Computed values

| crystal | system | theory | remark | result |
|---|---|---|---|---|
| a 6-atom Co cluster on bare NiAl(110) | lowest form found, unreacted with the surface | r²SCAN+rVV10 | this method missed its lab check | E$_b$ = [n E$_{adatom}$/slab − E$_{cluster}$/slab − (n − 1) E$_{slab}$]/n 0.29 eV; E$_{detach}$ (one atom to an isolated adatom) 0.53 eV; average binding energy per atom of the supported cluster, free-atom reference (positive = bound) 3.94 eV; splitting energy into 4-atom + 2-atom adsorbed clusters 0.88 eV; splitting energy into 3-atom + 3-atom adsorbed clusters 1.13 eV |
| gaseous Ge(OH)(acac) | name: (acetylacetonato)(hydroxo)germanium | ωB97M-V//ωB97X-D3(BJ) | not checked against measurements | vertical IE 8.83 eV; AIE 8.05 eV; vertical electron affinity EA_v 0.02 eV; adiabatic EA 0.60 eV; VDE of the anion 1.03 eV |
| polar orthorhombic (space group No. 29) Hf$_{0.5}$Zr$_{0.5}$O$_2$ co-substituted with Gd (6.25% of cation sites) and Si (3.12% of cation sites) plus compensating O-site vacancies (1.56% of O sites) | zero stress, single Zr$_{15}$Hf$_{14}$Gd$_2$SiO$_{63}$ SQS, homogeneous polarization switching via Pbcm, O ions crossing the cation planes | DFT-LDA | not checked against measurements | transition-state energy for polarization switching, relative to the initial polar state 129.6 meV per formula unit; reaction energy of polarization switching, E$_{final}$ − E$_{initial}$, without dopant rearrangement 13.1 meV per formula unit; P$_{sp}$ (half the switching charge along c) 71.0 μC cm⁻² |
| InGaZnO$_4$ in a low-density amorphous state at 5.53 g/cm³ | Zn atom (bonded to 4 O; 2.77 Å from the defect) at an O vacancy (charge +2; the missing O was bonded to 2 In and 1 Zn; nearest metals Zn at 2.8 Å, In at 2.9 Å, Zn at 3.2 Å, In at 3.3 Å and Ga at 3.6 Å) | r2SCAN meta-GGA | not checked against measurements; a learned potential made the glass; without the cell's charged background, about 0.2 eV higher per unit of positive charge; with the core hole its sign may differ | initial-state Zn 1s binding energy relative to the average for zinc in the defect-free film 0.27 eV; Zn 1s binding energy shift in the initial-state approximation, relative to the same atom without the defect 0.29 eV |